First-principles data

| formula | space group | system | theory | remark | result |
|---|---|---|---|---|---|
| (110) N1 Ta1 Zr1 surface | P4/nmm | - | the study of a molecule's splitting in DFT (r2SCAN, on a path from the gas that only a learned potential relaxed) | on (110) | r²SCAN barrier height E_b for dissociative chemisorption of gaseous H2 0 eV |
| InTi3N2 | P63/mmc | (10-10) surface | DFT (r2SCAN) | on (10−10), with the saddle 0.03 eV below the gas | r²SCAN barrier height E_b for dissociative chemisorption of gaseous H2 0 eV |
| (201) Al1 Au5 Mg2 surface | Pbam | - | DFT (r2SCAN) | on (201), next to Au and Mg | r²SCAN barrier height E_b for dissociative chemisorption of gaseous H2 0.679 eV; r2SCAN transition-state energy for H2 dissociation 0.68 eV |
| (110) Ag2 Ge1 Hg1 Se4 surface | I-4 | - | DFT (r2SCAN) | on (110), next to Hg and Se | r²SCAN barrier height E_b for dissociative chemisorption of gaseous H2 0.823 eV; DFT-r2SCAN reaction barrier for H2 dissociation from the adsorbed molecular precursor 0.88 eV; r2SCAN transition-state energy for H2 dissociation 0.82 eV; E_FS(H2 dissociation, adjacent fragments, r²SCAN) 0.23 eV |
| (100) Hg3 Mg1 Se4 surface | P-43m | - | DFT (r2SCAN) | on (100), next to Hg and Se | r²SCAN barrier height E_b for dissociative chemisorption of gaseous H2 1.42 eV; E_FS(H2 dissociation, adjacent fragments, r²SCAN) 0.55 eV; r2SCAN transition-state energy for H2 dissociation 1.42 eV |
| (11-20) As2 Ca1 Zn2 surface | P-3m1 | - | DFT (r2SCAN) | on (11−20), next to As, Ca and Zn | r²SCAN barrier height E_b for dissociative chemisorption of gaseous H2 0.611 eV; DFT-r2SCAN reaction barrier for H2 dissociation from the adsorbed molecular precursor 0.74 eV; r2SCAN transition-state energy for H2 dissociation 0.61 eV; E_FS(H2 dissociation, adjacent fragments, r²SCAN) -0.01 eV |
| (0001) Be3 Ta1 surface | R-3m | - | DFT (r2SCAN) | on the TaBe2 side of (0001), with the saddle 0.33 eV below the gas | r²SCAN barrier height E_b for dissociative chemisorption of gaseous H2 0 eV |
| Li8In3 | R-3m | (11-20) surface | DFT (r2SCAN) | on (11−20), next to In and Li | r²SCAN barrier height E_b for dissociative chemisorption of gaseous H2 0.38 eV; r2SCAN transition-state energy for H2 dissociation 0.38 eV; E_FS(H2 dissociation, adjacent fragments, r²SCAN) -0.66 eV |
| (001) Mg1 Os2 Zr3 surface | P4/mmm | - | DFT (r2SCAN) | on the Zr side of (001), nearest to Zr | r²SCAN barrier height E_b for dissociative chemisorption of gaseous H2 0.044 eV; r2SCAN transition-state energy for H2 dissociation 0.04 eV |
| (0001) C4 Ga4 Zr1 surface | P-3m1 | - | DFT (r2SCAN) | on the Ga side of (0001), next to C and Ga | r²SCAN barrier height E_b for dissociative chemisorption of gaseous H2 1.157 eV; E_FS(H2 dissociation, adjacent fragments, r²SCAN) 0.19 eV; r2SCAN transition-state energy for H2 dissociation 1.16 eV |
| (10-10) Lu3 Tl1 surface | P63/mmc | - | DFT (r2SCAN) | on (10−10) | r²SCAN barrier height E_b for dissociative chemisorption of gaseous H2 0 eV |
| (10-1) K2 Pb1 Te2 surface | P21/c | - | DFT (r2SCAN) | on (10−1), nearest to Pb and Te | r²SCAN barrier height E_b for dissociative chemisorption of gaseous H2 1.297 eV |